Computed values

[r2SCAN+rVV10] Mo(110) (clean surface), surface Mo atom (bonded to H and 10 Mo, and to C of the adsorbate; level with the adsorbate-free surface's top heavy atom) beside the adsorbed product of the step OMe* → H2C=O* + H* (earlier: OMe is adsorbed alone), at a coverage of 0.89/nm² (remark: the product may have lower forms): d(Mo–H) = 2.07 Å, shortest Mo–Mo bond = 2.64 Å, Mo-Mo bond length (max) = 3.28 Å, r(Mo_surf–C_ads) = 2.27 Å